wurtzite ZnO (P63mc), interstitial C, charge +1, 1 unpaired electron; HSE06 hybrid DFT (remark: from a small supercell, whose images affect the defect strongly; rough, as an atom is too loosely held to be harmonic); stretching force constant between C and O (the nearest O) 78.9 eV/Å²; stretching force constant between C and Zn (the 2 nearest Zn) 4.8 eV/Å²